First-principles data

optB86b-vdW on r²SCAN geometries gives an Au atom occupying a Ni lattice site (Au_Ni) in nickel disilicide [Fm-3m] (chemical potentials bounded by the elemental phases or spontaneous vacancy formation, competing compounds not considered) (remark: not checked against measurements) a solution energy (Ni-rich, Au from bulk Au) of 2.49 eV and a solution energy (Si-rich, Au from bulk Au) of 1.51 eV.
r²SCAN gives a vanadium atom occupying a Si lattice site in titanium disilicide [Fddd] (chemical potentials bounded by the elemental phases or spontaneous vacancy formation, competing compounds not considered) (remark: not checked against measurements) a solution energy (Ti-rich, V from bulk V) of 0.37 eV and a solution energy (Si-rich, V from bulk V) of 1.16 eV.
PBEsol on r²SCAN geometries gives a Zr atom occupying an Al lattice site (Zr_Al) in platinum dialuminide [Fm-3m] (remark: not checked against measurements) a solution energy (against bulk Zr and bulk Al) of 0.50 eV.
r²SCAN gives interstitial Pd in NbSi2 [P6222] (remark: not checked against measurements) a solution energy (against bulk Pd) of 2.62 eV.
PBEsol on r²SCAN geometries predicts that Au on N's site in Ta5N6 [P63/mcm] (remark: not checked against measurements) has a solution energy (against bulk Au and N2) of 5.31 eV.
r²SCAN gives La_i in amorphous Si4O5N2 (charge state 0, ground-state site in each structural model, averaged over models) (remark: not checked against measurements; a learned potential made the glass) a solution energy (against bulk La) of -1.66 eV and a solution energy (against a free La atom) of -5.59 eV.
PBE0-D3(BJ) on r²SCAN+rVV10 geometries gives one Ne atom in amorphous MgSiO3 (at one cell's lowest site, centred 2.51 Å from the nearest atom of the undisturbed glass, closest contact Ne to Mg 2.49 Å) (remark: not checked against measurements; a learned potential made the glass; bonds of the glass change) a solution energy (from the free gas, negative if bound) of 0.00 eV.
HSE06 on r²SCAN geometries predicts that an added Zn atom in a-SiOCN (11% H) (charge state 0, ground-state site in each structural model, averaged over models) (remark: not checked against measurements; the glass is a bond-switching model) has a solution energy (against a free Zn atom) of -0.67 eV.
RPBE on r²SCAN geometries predicts that Sb_i in amorphous Pd80Si20 (relaxed from the largest voids, site-averaged) (remark: not checked against measurements; a learned potential made the glass) has a solution energy (against bulk Sb) of -0.27 eV and a solution energy at the easiest hop's saddle (against bulk Sb) of 0.52 eV.
PBEsol on r²SCAN geometries gives Y_i in amorphous ZrO2 (charge state q = +3, electron chemical potential at midgap, average over the cells' most stable sites) (remark: not checked against measurements; a learned potential made the glass) a solution energy (against bulk Y) of -6.10 eV and a solution energy (against a free Y atom) of -10.71 eV.
PBEsol on r²SCAN geometries gives Ge on Mo's site in Mo2N [I41/amd] (remark: not checked against measurements; the host's order may not be its lowest; the perfect host can distort, which makes this less sure; may not be converged with the cell's size) a solution energy (against bulk Ge and bulk Mo) of 1.31 eV.
optB86b-vdW on r²SCAN geometries gives an Y atom occupying a Hf lattice site (Y_Hf) in hafnium diboride [P6/mmm] (chemical potentials bounded by the elemental phases or spontaneous vacancy formation, competing compounds not considered) (remark: not checked against measurements; may not be converged with the cell's size) a solution energy (Hf-rich, Y from bulk Y) of 1.12 eV and a solution energy (B-rich, Y from bulk Y) of -2.01 eV.
RPBE on r²SCAN geometries gives W on Al's site in Al [Fm-3m] (remark: not checked against measurements) a solution energy (against bulk W) of -0.15 eV.
r²SCAN+rVV10 on rescaled r²SCAN geometries gives the V_Zr–P complex in zirconium mononitride [Fm-3m] (P neighboring 1 N, incl. Zr vacancy formation, μ_P from P2(g), μ_Zr from pure Zr) (remark: not checked against measurements) a solution energy (without zero-point energy) of 4.63 eV and a solution energy (with zero-point energy from r2SCAN) of 4.66 eV.
PBEsol on r²SCAN geometries gives Ni_i in amorphous Hf2Si2O5N2 (charge state q = +1, electron chemical potential at midgap, average over the cells' most stable sites) (remark: not checked against measurements; a learned potential made the glass) a solution energy (against bulk Ni) of 1.67 eV and a solution energy (against a free Ni atom) of -3.79 eV.
PBEsol on rescaled r²SCAN geometries predicts that the V_Ru–I complex in ruthenium monosilicide [Pm-3m] (I coordinated by 8 Si and 6 Ru, vacancy formation energy included, I from HI releasing H2, removed Ru referenced to elemental Ru) (remark: not checked against measurements) has a solution energy (without zero-point energy) of 8.31 eV and a solution energy (with zero-point energy from r2SCAN) of 8.32 eV.
r²SCAN+rVV10 on rescaled r²SCAN geometries predicts that the C interstitial (C_i) in gold [Fm-3m] (lowest-energy site, C coordinated by 4 Au, C from CH4 with H2 released) (remark: the same calculation in r2SCAN missed its lab check on heats of solution) has a solution energy (without zero-point energy) of 5.54 eV and a solution energy (with zero-point energy from r2SCAN) of 4.97 eV.
RPBE on r²SCAN geometries predicts that an In atom occupying a Ta lattice site (In_Ta) in tantalum disilicide [P6222] (chemical potentials bounded by the elemental phases or spontaneous vacancy formation, competing compounds not considered) (remark: not checked against measurements) has a solution energy (Ta-rich, In from bulk In) of 4.83 eV and a solution energy (Si-rich, In from bulk In) of 3.50 eV.
r²SCAN gives interstitial P in Ni2Si [Pnma] (most stable site, P takes a site of Si and pushes that atom out, P next to 9 Ni, host Ni/Si displaced off the lattice sites, P taken from P2 gas) (remark: not checked against measurements; the lowest interstitial has a host atom off its site, which may take a high barrier to reach; in the undisturbed crystal it would dissolve less, bind to vacancies more strongly and perhaps move faster) a solution energy (without zero-point energy) of 2.34 eV and a solution energy (with zero-point energy) of 2.38 eV.
r²SCAN predicts that a substitutional Sc atom (Sc_Zr) in zirconium [P63/mmc] (remark: not checked against measurements) has a solution energy (against bulk Sc) of -0.16 eV.
r²SCAN+rVV10 on rescaled r²SCAN geometries gives interstitial Cl in Ti5Si3 [P63/mcm] (most stable site, Cl next to 6 Ti, Cl taken from HCl with release of H2) (remark: not checked against measurements) a solution energy (without zero-point energy) of -1.01 eV and a solution energy (with zero-point energy from r2SCAN) of -1.00 eV.
RPBE on r²SCAN geometries predicts that a Cu atom occupying an Al lattice site (Cu_Al) in niobium trialuminide [I4/mmm] (lowest of the nonequivalent sites, elemental-reference or zero-vacancy-energy bounds for the rich limits, equilibrium with other compounds disregarded) (remark: not checked against measurements) has a solution energy (Nb-rich, Cu from bulk Cu) of -0.04 eV and a solution energy (Al-rich, Cu from bulk Cu) of 0.52 eV.
PBEsol on r²SCAN geometries gives In_i in amorphous Ru50Ti50 (relaxed from the largest voids, site-averaged) (remark: not checked against measurements; a learned potential made the glass) a solution energy (against bulk In) of 0.09 eV.
r²SCAN on r²SCAN+rVV10 geometries predicts that one H2O molecule in non-crystalline LaAlO3 (lowest-energy solute site in one amorphous cell, centred 2.27 Å from the nearest atom of the solute-free host, minimum solute–host separation r(H–O) = 1.53 Å) (remark: not checked against measurements; a learned potential made the glass; for the intact gas, which may also react with the glass) has a solution energy (from the free gas, negative if bound) of -0.81 eV.